Within PET-OMat-S (machine-learned potential), a (100) slab of Ag<sub>3</sub>Sb [Pmmn, no. 59] (d<sub>slab</sub> = 9.8 Å) is found to have a surface energy of 0.4 J/m².